{"compound": "Hf2MoAg", "space_group": "P4/mmm", "method": "r2SCAN meta-GGA", "incompressibility [GPa]": 136}
{"compound": "Ag2HgGeTe2S2", "space_group": "No. 5", "method": "r²SCAN+rVV10 shifted to the HSE06 gap", "refractive index at 589 nm approximately along c*": 3.21, "refractive index at 589 nm for light polarized along b": 3.24, "refractive index n at 9° from [100] (λ = 589 nm)": 3.67}
{"compound": "Mn5Pt6Cu", "space_group": "No. 71", "method": "r2SCAN meta-GGA", "average volume per atom [A^3/atom]": 14.5}
{"compound": "Y2AuIn", "space_group": "No. 123", "method": "r2SCAN meta-GGA", "average Bader volume of Y [Å3]": 16.9, "average Bader volume of Au [Å3]": 31.4, "average Bader volume of In [Å3]": 34.3}
{"compound": "LaRhTeO6", "space_group": "P-31c", "method": "r²SCAN shifted to the HSE06 gap", "refractive index at 589 nm (E ⊥ c)": 2.14, "n (E ∥ c, λ = 589 nm)": 2.01}
{"compound": "Y5In2Bi2", "space_group": "No. 64", "method": "r²SCAN+rVV10", "ħω_p [eV]": 1.26, "square root of the mean-square Fermi velocity [×10⁵ m/s]": 2.09, "ρλ [×10⁻¹⁶ Ω m²]": 71.8, "lowest Drude plasma frequency [eV]": 0.89, "highest plasma frequency ω_p in any direction [eV]": 1.49, "electrical resistivity times electron mean free path (ρ·λ) for transport along the best axis [×10⁻¹⁶ Ω m²]": 51.9}
{"compound": "C14H12ClCuN2O4", "space_group": "C2/c", "method": "r²SCAN+rVV10", "per-atom electron population of the occupied N(2p) states": 3.2, "band center ε_2p − E_VBM of occupied N states [eV]": -5.78, "per-atom electron population of the occupied H(1s) states": 0.6, "band center ε_1s − E_VBM of occupied H states [eV]": -6.84, "per-atom electron population of the occupied Cu(3d) states": 9.7, "band center ε_3d − E_VBM of occupied Cu states [eV]": -0.91}
{"compound": "Mg8NiAu2", "space_group": "No. 12", "method": "r2SCAN meta-GGA", "real part of the dielectric function at 633 nm": -19, "dielectric loss factor ε″ at 633 nm wavelength": 23}